DFT results

Crystal  Space group  Case  Functional  Result
hcp Re  -  -1.2% (0001) biaxial strain  PET-OMAD-S (machine-learned potential)  lowest optical-branch frequency at the BZ center (negative for an imaginary mode) 119.8 cm^-1
Hf1 N3 Ti2  I4/mmm  -  PET-OMAD-S (machine-learned potential)  elastic modulus C44 113.4 GPa; Poisson's ratio (Voigt–Reuss–Hill average) 0.244; speed of sound (longitudinal, polycrystalline) 7.242 km/s; polycrystalline transverse sound velocity 4.216 km/s; elastic-constant Debye temperature TD 643.8 K